reaction Rh(C2H4)2Cp(g) + Al(CH3)3(g) + 20/17 H2(g) → RhAl(s) + 19/17 CpH(g) + 2 C2H4(g) + 41/17 CH4(g)
functional: optB88-vdW//rev-vdW-DF2
remark: this method missed its lab check, putting depositions too far uphill
reaction energy without zero-point or thermal corrections: -3.02 eV
free energy change of the reaction at 200 °C, 1 bar of each gas: -4.28 eV
free energy change of the reaction at 300 °C, 1 bar of each gas: -4.56 eV
free energy change of the reaction at 400 °C, 1 bar of each gas: -4.82 eV

the reaction 3/2 [RhCl(CO)2]2(g) + 11/6 Si3H8(g) → Rh3Si4(s) + 3/2 SiCl2(g) + 6 CO(g) + 22/3 H2(g)
functional: r2SCAN+rVV10//rev-vdW-DF2
remark: this method missed its lab check, putting depositions too far uphill
reaction energy without zero-point or thermal corrections: -0.85 eV
free energy change of the reaction at 200 °C, 1 bar of each gas: -8.12 eV
free energy change of the reaction at 300 °C, 1 bar of each gas: -9.48 eV
free energy change of the reaction at 400 °C, 1 bar of each gas: -10.84 eV

molybdenum film growth reaction MoO₂I₂(g) + 3 CH₃OH(g) → Mo(s) + 3 HCHO(g) + 2 H₂O(g) + 2 HI(g)
functional: r2SCAN+rVV10//rev-vdW-DF2
remark: this method missed its lab check, putting depositions too far uphill
reaction energy without zero-point or thermal corrections: 4.40 eV
free energy change of the reaction at 200 °C, 1 bar of each gas: 1.99 eV
free energy change of the reaction at 300 °C, 1 bar of each gas: 1.59 eV
free energy change of the reaction at 400 °C, 1 bar of each gas: 1.19 eV

the reaction Ru(MeCp)2(g) + 10/3 HCHO(g) → Ru(s) + 6 C2H2(g) + 10/3 CO(g) + 13/3 H2(g)
functional: r2SCAN+rVV10//rev-vdW-DF2
remark: this method missed its lab check, putting depositions too far uphill
reaction energy without zero-point or thermal corrections: 16.55 eV
free energy change of the reaction at 200 °C, 1 bar of each gas: 8.52 eV
free energy change of the reaction at 300 °C, 1 bar of each gas: 7.12 eV
free energy change of the reaction at 400 °C, 1 bar of each gas: 5.71 eV

reaction 10 TaN(s) + (CH3)2NNH2(g) → 2 Ta5N6(s) + 2 CH4(g)
functional: RPBE//rev-vdW-DF2
remark: not checked against measurements
reaction energy without zero-point or thermal corrections: -3.08 eV
free energy change of the reaction at 200 °C, 1 bar of each gas: -4.06 eV
free energy change of the reaction at 300 °C, 1 bar of each gas: -4.20 eV
free energy change of the reaction at 400 °C, 1 bar of each gas: -4.35 eV

reaction Ti(C6H6)2(g) + 1/2 [AlCl3]2(g) + 3/2 H2(g) → TiAl(s) + 2 C6H6(g) + 3 HCl(g)
functional: RPBE//rev-vdW-DF2
remark: this method missed its lab check, putting depositions too far uphill
reaction energy without zero-point or thermal corrections: 2.10 eV
free energy change of the reaction at 200 °C, 1 bar of each gas: 0.73 eV
free energy change of the reaction at 300 °C, 1 bar of each gas: 0.44 eV
free energy change of the reaction at 400 °C, 1 bar of each gas: 0.16 eV

reaction 1/2 [Cu(iPr-amd)]2(g) + 3 Al(CH3)3(g) + 7/2 H2(g) → CuAl2(s) + Al(iPr-amd)(CH3)2(g) + 7 CH4(g), iPr-amd: N,N'-diisopropylacetamidinate
functional: r2SCAN+rVV10//rev-vdW-DF2
remark: this method missed its lab check, putting depositions too far uphill
reaction energy without zero-point or thermal corrections: -7.79 eV
free energy change of the reaction at 200 °C, 1 bar of each gas: -7.14 eV
free energy change of the reaction at 300 °C, 1 bar of each gas: -7.13 eV
free energy change of the reaction at 400 °C, 1 bar of each gas: -7.10 eV

reaction Ni(tmeda)Cl2(g) + 5/2 SiH3N(CH3)2(g) → NiSi2(s) + tmeda(g) + 1/2 SiCl4(g) + 5/2 CH3NCH2(g) + 5 H2(g), tmeda: tetramethylethylenediamine
functional: RPBE//rev-vdW-DF2
remark: this method missed its lab check, putting depositions too far uphill
reaction energy without zero-point or thermal corrections: 0.96 eV
free energy change of the reaction at 200 °C, 1 bar of each gas: -3.06 eV
free energy change of the reaction at 300 °C, 1 bar of each gas: -3.75 eV
free energy change of the reaction at 400 °C, 1 bar of each gas: -4.45 eV

reaction Ir(CH2CHCH2)3(g) → Ir(s) + 2 CH2CCH2(g) + 3/2 C2H2(g) + 2 H2(g)
functional: rev-vdW-DF2
remark: this method missed its lab check, putting depositions too far uphill
reaction energy without zero-point or thermal corrections: 5.41 eV
free energy change of the reaction at 200 °C, 1 bar of each gas: 1.40 eV
free energy change of the reaction at 300 °C, 1 bar of each gas: 0.71 eV
free energy change of the reaction at 400 °C, 1 bar of each gas: 0.01 eV

reaction ScCp2Cl(g) + 4 Al(CH3)3(g) → Al3Sc(s) + AlCl(g) + 22/5 CpH(g) + 49/5 H2(g)
functional: rev-vdW-DF2
remark: this method missed its lab check, putting depositions too far uphill
reaction energy without zero-point or thermal corrections: 9.18 eV
free energy change of the reaction at 200 °C, 1 bar of each gas: 3.02 eV
free energy change of the reaction at 300 °C, 1 bar of each gas: 2.06 eV
free energy change of the reaction at 400 °C, 1 bar of each gas: 1.10 eV

reaction Ta(CH3O)5(g) + 2 SiH3CH3(g) → TaSi2(s) + 5 CO(g) + 19/2 H2(g) + 2 CH4(g)
functional: rev-vdW-DF2
remark: this method missed its lab check, putting depositions too far uphill
reaction energy without zero-point or thermal corrections: 9.47 eV
free energy change of the reaction at 200 °C, 1 bar of each gas: -0.38 eV
free energy change of the reaction at 300 °C, 1 bar of each gas: -2.05 eV
free energy change of the reaction at 400 °C, 1 bar of each gas: -3.73 eV

reaction 1.321 TaSi2(s) + TaF5(g) → 0.4643 Ta5Si3(s) + 5/4 SiF4(g)
functional: RPBE//rev-vdW-DF2
remark: this method missed its lab check, putting depositions too far uphill
reaction energy without zero-point or thermal corrections: -0.99 eV
free energy change of the reaction at 200 °C, 1 bar of each gas: -0.98 eV
free energy change of the reaction at 300 °C, 1 bar of each gas: -0.98 eV
free energy change of the reaction at 400 °C, 1 bar of each gas: -0.98 eV

reaction Mo(PF₃)₆(g) + 2 SiH₃N(CH₃)₂(g) → MoSi₂(s) + 2 HN(CH₃)₂(g) + 6 PF₃(g) + 2 H₂(g)
functional: optB88-vdW//rev-vdW-DF2
remark: this method missed its lab check, putting depositions too far uphill
reaction energy without zero-point or thermal corrections: 2.38 eV
free energy change of the reaction at 200 °C, 1 bar of each gas: -2.92 eV
free energy change of the reaction at 300 °C, 1 bar of each gas: -3.94 eV
free energy change of the reaction at 400 °C, 1 bar of each gas: -4.95 eV

reaction Ru(acac)3(g) + 2 SiH3Cl(g) → RuSi(s) + 3 CH3CHO(g) + 2 CH3CCH(g) + SiCl2(g) + 3 CO(g) + 7/2 H2(g), acac: acetylacetonate
functional: r2SCAN+rVV10//rev-vdW-DF2
remark: this method missed its lab check, putting depositions too far uphill
reaction energy without zero-point or thermal corrections: 9.69 eV
free energy change of the reaction at 200 °C, 1 bar of each gas: 1.68 eV
free energy change of the reaction at 300 °C, 1 bar of each gas: 0.20 eV
free energy change of the reaction at 400 °C, 1 bar of each gas: -1.27 eV

reaction Rh(EtCp)(CO)2(g) + 37/2 O3(g) → Rh(s) + 7 CO2(g) + 2 CO(g) + 37/2 O2(g) + 9/2 H2O(g)
functional: r2SCAN+rVV10//rev-vdW-DF2
remark: this method missed its lab check, putting depositions too far uphill
reaction energy without zero-point or thermal corrections: -69.62 eV
free energy change of the reaction at 200 °C, 1 bar of each gas: -77.98 eV
free energy change of the reaction at 300 °C, 1 bar of each gas: -79.77 eV
free energy change of the reaction at 400 °C, 1 bar of each gas: -81.51 eV

reaction Co(tmeda)Cl2(g) + 4 SiH3Cl(g) → CoSi2(s) + tmeda(g) + 2 SiHCl3(g) + 5 H2(g), tmeda: tetramethylethylenediamine
functional: rev-vdW-DF2
remark: this method missed its lab check, putting depositions too far uphill
reaction energy without zero-point or thermal corrections: -3.01 eV
free energy change of the reaction at 200 °C, 1 bar of each gas: -4.56 eV
free energy change of the reaction at 300 °C, 1 bar of each gas: -4.83 eV
free energy change of the reaction at 400 °C, 1 bar of each gas: -5.11 eV

reaction Cu(dmap)2(g) → Cu(s) + 2 CH3N(CH3)CH2C(CH3)O(g) + H2(g), dmap: 1-dimethylamino-2-propoxide
functional: r2SCAN+rVV10//rev-vdW-DF2
remark: this method missed its lab check, putting depositions too far uphill
reaction energy without zero-point or thermal corrections: 0.69 eV
free energy change of the reaction at 200 °C, 1 bar of each gas: -1.40 eV
free energy change of the reaction at 300 °C, 1 bar of each gas: -1.77 eV
free energy change of the reaction at 400 °C, 1 bar of each gas: -2.14 eV

reaction Mo(s) + MoOCl3(g) → 3/2 MoCl2(s) + 1/2 MoO2(s)
functional: RPBE//rev-vdW-DF2
remark: this method missed its lab check, putting depositions too far uphill
reaction energy without zero-point or thermal corrections: -0.93 eV
free energy change of the reaction at 200 °C, 1 bar of each gas: 0.38 eV
free energy change of the reaction at 300 °C, 1 bar of each gas: 0.64 eV
free energy change of the reaction at 400 °C, 1 bar of each gas: 0.90 eV

reaction Ru(acac)2(CO)2(g) → Ru(s) + 11/2 C(s) + 3 CO2(g) + 7/2 CH4(g), acac: acetylacetonate
functional: RPBE//rev-vdW-DF2
remark: this method missed its lab check, putting depositions too far uphill
reaction energy without zero-point or thermal corrections: -3.36 eV
free energy change of the reaction at 200 °C, 1 bar of each gas: -6.99 eV
free energy change of the reaction at 300 °C, 1 bar of each gas: -7.67 eV
free energy change of the reaction at 400 °C, 1 bar of each gas: -8.34 eV

the reaction Pt(PF3)4(g) + 2 SiH3Cl(g) → PtSi(s) + 4 PF3(g) + SiCl2(g) + 3 H2(g)
functional: r2SCAN+rVV10//rev-vdW-DF2
remark: this method missed its lab check, putting depositions too far uphill
reaction energy without zero-point or thermal corrections: 2.63 eV
free energy change of the reaction at 200 °C, 1 bar of each gas: -1.14 eV
free energy change of the reaction at 300 °C, 1 bar of each gas: -1.84 eV
free energy change of the reaction at 400 °C, 1 bar of each gas: -2.53 eV

reaction Ti(N(CH3)2)2Cl2(g) + 11/6 [AlCl3]2(g) + 9/2 H2(g) → Al3Ti(s) + 2/3 AlCl3(g) + 2 CH3NCH2(g) + 11 HCl(g)
functional: optB88-vdW//rev-vdW-DF2
remark: this method missed its lab check, putting depositions too far uphill
reaction energy without zero-point or thermal corrections: 16.97 eV
free energy change of the reaction at 200 °C, 1 bar of each gas: 12.23 eV
free energy change of the reaction at 300 °C, 1 bar of each gas: 11.33 eV
free energy change of the reaction at 400 °C, 1 bar of each gas: 10.44 eV

the reaction 3 Ir(CH2CHCH2)3(g) + SiH2Cl2(g) → Ir3Si(s) + 9/2 CH3CHCH2(g) + 9/2 CH2CCH2(g) + 2 HCl(g)
functional: r2SCAN+rVV10//rev-vdW-DF2
remark: this method missed its lab check, putting depositions too far uphill
reaction energy without zero-point or thermal corrections: 2.09 eV
free energy change of the reaction at 200 °C, 1 bar of each gas: -4.34 eV
free energy change of the reaction at 300 °C, 1 bar of each gas: -5.57 eV
free energy change of the reaction at 400 °C, 1 bar of each gas: -6.79 eV

the reaction W((CH3)3CN)2(N(CH3)2)2(g) + 5 SiH2Cl2(g) → WSi2(s) + 2 CH3C(CH2)CH3(g) + 2 CH3NCH2(g) + 3 SiCl2(g) + 2 H2(g) + 4 HCl(g) + 2 NH3(g)
functional: r2SCAN+rVV10//rev-vdW-DF2
remark: this method missed its lab check, putting depositions too far uphill
reaction energy without zero-point or thermal corrections: 10.00 eV
free energy change of the reaction at 200 °C, 1 bar of each gas: 3.32 eV
free energy change of the reaction at 300 °C, 1 bar of each gas: 2.04 eV
free energy change of the reaction at 400 °C, 1 bar of each gas: 0.75 eV

reaction NbCl5(g) + 11/2 SiHCl3(g) + H2(g) → NbSi2(s) + 7/2 SiCl4(g) + 15/2 HCl(g)
functional: r2SCAN+rVV10//rev-vdW-DF2
remark: this method missed its lab check, putting depositions too far uphill
reaction energy without zero-point or thermal corrections: 4.01 eV
free energy change of the reaction at 200 °C, 1 bar of each gas: 2.10 eV
free energy change of the reaction at 300 °C, 1 bar of each gas: 1.72 eV
free energy change of the reaction at 400 °C, 1 bar of each gas: 1.34 eV